Crystal  Space group  System  Functional  Remark  Substitution energy [eV]
trigonal SbTe  P-3m1  arsenic atom occupying an antimony lattice site (As<sub>Sb</sub>) (site 1 of 3), 1 in 24  optB88-vdW  doubtful: it includes the strain energy of another functional's geometry  0.38
trigonal CaMgPd<sub>2</sub>Si<sub>2</sub>  P-3m1  gold atom occupying a palladium lattice site (Au<sub>Pd</sub>), 1 in 18  r2SCAN meta-GGA  -  0.49
tetragonal Mg<sub>3</sub>Cd<sub>3</sub>Zn<sub>2</sub>S<sub>8</sub>  P-4  beryllium atom occupying a magnesium lattice site (Be<sub>Mg</sub>) (site 1 of 2), 1 in 6  HSE06 hybrid DFT  -  1.11
rhombohedral TaS<sub>2</sub>  R-3m  gallium atom occupying a tantalum lattice site (Ga<sub>Ta</sub>), 1 in 8  HSE06+D3(BJ)  doubtful: it includes the strain energy of another functional's geometry  2.23